Computed values

crystal & space group & functional & result \\
\hline
wolframite-type ScNbO4 & P2/c & DFT (PBE) & ρ 4.689 g/cm^3; average nearest-neighbor distance ⟨d$_{NN}$⟩ 1.952 Å; unit-cell parameter a 4.846 Å; b-axis length 5.754 Å; unit-cell edge length c 5.129 Å; lattice angle β of the conventional cell 91.05 ° \\
Nb$_2$ZrHfN$_4$ & Pmm2 & r2SCAN meta-GGA & ρ 9.477 g/cm^3; average nearest-neighbor distance ⟨d$_{NN}$⟩ 2.224 Å; mean Hf–neighbor distance (6 nearest neighbors) 2.264 Å; mean Zr–neighbor distance (6 nearest neighbors) 2.283 Å \\